Within PBEsol, the band of the Si-O stretch of OH bonded to Hf and Si (one mode per cell) at the reacting site before the step O-Hf(OMe)3* → O-HfH(OMe)2* + H2C=O (earlier: Hf(OMe)4 monomer binds at O-H and loses OMe as MeOH) on OH-terminated α-cristobalite SiO2(101) with 4.9 single Si-OH groups per nm² (cell area 1.6 nm²) (remark: not checked against measurements) is found to have an IR intensity per cell from the dynamic dipole normal to the surface of 63 km/mol.